DFT results

Q: What does r2SCAN give for the neutral tungsten self-interstitial (W_i) in NbWS2Se2 (No. 156) (48-atom simulation cell)?
A: The electronic density of states near the Fermi level (within about 0.4 eV) is 0.433 states/eV per atom.

Task: estimate the PBEsol result for a neutral Au vacancy (next to 11 Au, 1 Ba and 1 Zn) in BaAu11Zn (P-1) (26-atom cell, from the pure elements).
Answer: formation enthalpy 0.41 eV

Q: What does PBEsol give for the neutral fluorine self-interstitial (F_i) in NaHgBiF6 (No. 143) (27-atom simulation cell)?
A: The net spin magnetisation per cell is 1 μB and the maximum site-projected spin moment is 0.555 μB.

Q: What does WC give for a (11-20) film of LiCrSe2 (about 7 Å thick ({110} on the underlying cubic axes), with Na for the outermost Li)?
A: The workfunction is 3.96 eV.

Q: What does HSE06 give for a Mg4MnSTe4(1 0 0) slab (No. 82) (film 14.7 angstroms in thickness)?
A: The ionization potential is 5.64 eV.

Task: estimate the PBEsol result for a neutral hydrogen interstitial defect (H_i) in NaMgCuF6 (No. 149) (27-atom simulation cell).
Answer: computed largest Eg near the Fermi energy 4.160 eV and computed energy gap between occupied and unoccupied states 0.000 eV

Task: estimate the PET-OMAD-S (machine-learned potential) result for a neutral missing tellurium atom (V_Te) (site 1 of 4) in ordered CdS0.125Te0.875 (No. 38) (pure-element reservoirs, 32-atom supercell).
Answer: formation enthalpy 2.28 eV

Task: estimate the HSE06+D3 result for a sheet of Sr2TeBr2 (R-3m) (1 layer).
Answer: computed minimum direct band gap 4.258 eV

Task: estimate the rVV10 result for TaGaOCl4 (C2).
Answer: bulk modulus 26 GPa

Q: What does MS0 give for cubic Laves phase ThOs2?
A: The electronic density of states near the Fermi level (within about 0.4 eV) is 0.941 states/eV per atom.

Q: What does HSEsol give for ScCu5Ga6Si (P1) (middle pair) (remark: doubtful: it includes the strain energy of another functional's geometry)?
A: The energy change ΔE on forming the pair from isolated defects is -0.021 eV.

Task: estimate the HSE06 result for the (001) surface of SrCu2In5 (C2/m) (4.0 Å film) (remark: doubtful: it includes the strain energy of another functional's geometry).
Answer: E_surf 0.75 J m-2

Task: estimate the r2SCAN result for a neutral missing cobalt atom (V_Co) (site 2 of 3) in Ru3Co3Ge2Si4 (No. 38) (pure-element reservoirs, 36-atom supercell).
Answer: formation enthalpy 0.82 eV

Q: What does LDA (VWN) give for tungsten on the scandium site (W_Sc) in ScRhPt2 (No. 123) (1/8 substitution)?
A: The electronic density of states near the Fermi level (within about 0.4 eV) is 0.725 states/eV per atom.

Task: estimate the HISS result for a neutral missing carbon atom (V_C) (next to 5 Hf and 1 Zr) in ordered Hf0.75Zr0.25C (No. 123) (32-atom simulation cell).
Answer: electronic density of states near the Fermi level (within about 0.4 eV) 0.131 states/eV per atom

Q: What does PBEsol give for Ta substituting for Mg in MgC2 (P42/mnm) (1 in 16)?
A: The net spin magnetisation per cell is 1 μB.

Q: What does HSE06 give for an AgInSn2(1 1 0) slab (No. 123) (film 4.7 angstroms in thickness) (remark: doubtful)?
A: The workfunction is 4.48 eV.

Task: estimate the LDA result for the (110) surface of Sn4BiTe5 (I4/m) (7.0 Å film) (remark: doubtful: it includes the strain energy of another functional's geometry).
Answer: E_surf 0.40 J m-2

Q: What does r2SCAN give for Ta6VMo5C2N6 (No. 8) (large pair separation)?
A: The minimum distance between the two vanadium atoms is 6.524 Å.

Q: What does PBEsol give for CaMg6Pr (P-6m2)?
A: The lattice parameter a is 6.785 Å, the c-axis length is 5.237 Å, the crystallographic density Dx is 2.599 g/cm³, the average nearest-neighbor distance ⟨dNN⟩ is 3.245 Å and the average nearest-neighbor distance around Pr (CN = 12) is 3.346 Å.

Q: What does HSE06 give for the (10-10) surface of Mo2CoNi2Si4 (P-3m1) (13.0 Å film)?
A: The workfunction is 4.73 eV.

Q: What does PBEsol give for a La2Rh2In(1 0 0) slab (No. 127) (film 7.6 angstroms in thickness)?
A: The E_surf is 1.10 J m-2.

Task: estimate the PBEsol result for copper on the manganese site (Cu_Mn) in V3CrMn (No. 15) (1/6 substitution).
Answer: substitutional energy 1.39 eV

Task: estimate the PBEsol result for a Tl2HfSe3(0 1 0) slab (No. 11) (film 7.9 angstroms in thickness).
Answer: E_surf 0.34 J m-2

Task: estimate the r2SCAN+D3(BJ)-ATM result for tellurium on the selenium site (Te_Se) in YScSe2 (No. 166) (1/14 substitution).
Answer: substitutional energy 1.19 eV

Q: What does PBEsol give for a K2Li2SnTe4(1 1 0) slab (No. 42) (film 4.3 angstroms in thickness)?
A: The average nearest-neighbor distance ⟨dNN⟩ is 2.916 Å, the slab thickness between the outermost nuclei is 3.122 Å and the minimum interatomic distance is 2.749 Å.

Q: What does r2SCAN give for a neutral Zr-on-Y antisite in Y2ZrO5 (C2/c) (32-atom cell, from the pure elements)?
A: The formation enthalpy is 2.23 eV.

Q: What does PBEsol give for the (100) surface of SrPd2Sb (Pnma) (7.8 Å film)?
A: The electronic density of states near the Fermi level (within about 0.2 eV) is 0.658 states/eV per atom.

Task: estimate the PET-MAD-S 1.6 (machine-learned potential) result for a neutral missing selenium atom (V_Se) (site 4 of 4) in a sheet of Hf3TaSe8 (pure-element reservoirs, 36-atom supercell).
Answer: formation enthalpy 3.09 eV

Task: estimate the HSE06+D3 result for ordered In0.25Ga0.75Te0.5S0.5 (No. 8).
Answer: atomic volume 27.3 Å^3/atom

Task: estimate the PBEsol result for BeCN2 (I-4m2) (remark: doubtful).
Answer: hole effective mass mh* harmonically averaged over directions 0.748 mₑ

Task: estimate the r2SCAN result for Ti5In4Ga (P4/mmm).
Answer: formation energy per atom -0.31 eV atom⁻¹